DFT (r2SCAN) predicts that Ti3N [P6_322] has a magnetic moment per atom of 0.00 μB/atom.

DFT (r2SCAN) gives Cs6BaCl8 [Fm-3m] a density of 2.96 g/cm³, an E_hull (compound itself excluded from the hull) of 21 meV atom⁻¹ and a cohesive energy per atom of 3.47 eV/atom.

r2SCAN+rVV10 gives Y3AlSb4 [Amm2] a magnetic moment per atom of 0.00 μB/atom.

DFT (r2SCAN) gives TaNb2C3 [P63/mmc] a density of 9.95 g/cm³, an E_hull (compound itself excluded from the hull) of 11 meV atom⁻¹, a cohesive energy per atom of 7.94 eV/atom and a density of states at the Fermi energy of 0.25 per eV per atom.

G0W0 from HSE06 with spin-orbit coupling predicts that Ba2Ge [Fm-3m] has an E_inv (G0W0, negative for inverted bands) of 0.54 eV and a G₀W₀ margin of the topological class of 0.54 eV.

r2SCAN+rVV10 gives LaTaON2(100) surface [Ima2] a VBM depth below vacuum of 3.34 eV.

r2SCAN+rVV10 predicts that Rb2HfW3O12(10-11) surface [R-3m] has a γ_surf of 0.75 J m⁻².

DFT (r2SCAN) gives Ti4Cd3B6 [P-6m2] a density of 6.34 g/cm³, an E_hull (compound itself excluded from the hull) of 4 meV atom⁻¹, a cohesive energy per atom of 5.33 eV/atom and a density of states at the Fermi energy of 0.17 per eV per atom.

As measured, Li2BeCl4 (phase not stated) has a formation enthalpy of -1320 kJ/mol (298 K). r2SCAN0 gives Li2BeCl4 [Pmn2_1] an E_form of -1.90 eV/atom.

DFT (r2SCAN) gives NbO [Pm-3m] a compression modulus of 260 GPa.

r2SCAN+U gives Mg2CrRuO6 [R3] a G of 108 GPa and a Young's modulus (Y) of 275 GPa.

DFT (r2SCAN) predicts that Tb2Pt3Cr3Te6 [P-3m1] has a density of 8.86 g/cm³, an E_hull (compound itself excluded from the hull) of 505 meV atom⁻¹ and a density of states at the Fermi energy of 0.42 per eV per atom.